N on O's site next to a vacancy of O in cubic Y2O3 [Ia-3] (charge 0, spin 1/2, about C1 symmetry, nucleus: Y with 4 O at 2.19 to 2.38 Å and 1 N at 2.20 Å, 3.71 Å from the atom with the most spin) was studied in HSE06 (remark: hardly checked against measurements for such a metal; the orbital term is left out, and may be large; the isotropic part lacks core polarization), where its isotropic ⁸⁹Y hyperfine coupling a equals -15.1 MHz and its axial ⁸⁹Y hyperfine coupling b (A∥ = a + 2b) equals -3.60 MHz.